Simulation summary

[PBE0-D3(BJ)//ωB97X-D3(BJ)] gas-phase electron-impact dissociative ionization Fe(CO)(NO) + e⁻ → NO⁺ + Fe(CO) + 2e⁻ (remark: not checked against measurements; the double hybrid and the other functionals disagree; a ground state's spin is unsure): thermochemical threshold energy at 0 K = 11.89 eV
[r²SCAN-D4//ωB97X-D3(BJ)] gas-phase dissociative ionization e⁻ + GeCl2(NMe2)2 → GeCl2(NMe2)⁺ + NMe2 + 2 e⁻ (remark: not checked against measurements): thermochemical threshold energy at 0 K = 10.11 eV
[B2GP-PLYP-D3(BJ)//ωB97X-D3(BJ)] the gas-phase dissociative ionization e⁻ + nPr → C3H6⁺ + H + 2 e⁻, parent molecule: propyl radical (remark: not checked against measurements): thermochemical threshold energy at 0 K = 10.87 eV
[B2GP-PLYP-D3(BJ)//ωB97X-D3(BJ)] gas-phase electron-impact dissociative ionization Ni(CO)₂(PH₃) + e⁻ → PH₃⁺ + Ni(CO)₂ + 2e⁻ (remark: not checked against measurements): thermochemical threshold energy at 0 K = 11.15 eV